compound & space group & case & theory & remark & result \\
\hline
AlIn4P4Sb & Imm2 & +1.5% uniaxial strain along [010] & r2SCAN+rVV10 & - & average volume per atom 26.1 Å^3/atom \\
Pb4S2SeTe & C2/m & - & r²SCAN & doubtful & effective mass of electrons 0.16 m_0 \\